Simulation summary

Al2PAs (space group R-3m) by GGA-PBEsol -> a-axis length 3.606 Å, cell parameter along the c axis 18.14 Å, crystallographic density Dx 3.898 g/cm^3, average nearest-neighbor distance 2.548 Å